DFT results

1. NiSi2 in Fm-3m, cubic, F_i, at 1 bar F2, assuming no compound formation: r2SCAN+rVV10 on rescaled r2SCAN geometries (remark: not checked against measurements) log10 of the equilibrium concentration of dissolved F in atoms per host atom at 800 °C -2.2